We ran r2SCAN ΔSCF on r2SCAN+rVV10 geometries on an N atom (in C12H29N3Ta; bonded to 2 C and Ta) of the adsorbed product of the step Ta(NtBu)(NEt2)3 → Ta(NtBu)(NEt2)2* + NEt2* on bare TiN(100) (coverage 0.86 per nm²) (remark: not checked against measurements; the product may have lower forms) and found that its initial-state part of the N 1s shift (relative to N bonded to 2 C and Ta in gaseous Ta(NtBu)(NEt2)3, after adding the adsorbate-free surface's work function) is 0.80 eV.
We ran PBEsol ΔSCF on HSE06 geometries on an N atom (bonded to 1 Si at 1.77 Å and 3 Ga at 1.93 to 2.00 Å; bonded to the added Si; 1.6 Å into the GaN from the interface at the Ga face (0001) of GaN) at a Ga dangling bond (backed by three N) with Si in place of the Ga (charge +1; spin moment 1 μB; 0.9 Å into the GaN from the interface at the Ga face (0001) of GaN) in a stack of GaN capped with SiO2 on its polar surfaces (remark: atoms' shifts narrowly missed their lab check; one small model of the interface) and found that its initial-state contribution to the N 1s core-level shift relative to the same atom without the defect is 1.06 eV and its core-hole screening contribution to the N 1s shift with respect to the same atom in the absence of the defect is 0.00 eV.